Computed values

gas-phase dissociative ionization e⁻ + BCl(NEtMe) → BCl + NEtMe⁺ (rearranged) + 2 e⁻ by r2SCAN-D4//ωB97X-D3(BJ) (remark: not checked against measurements) -> thermochemical threshold E_th(0 K) 9.20 eV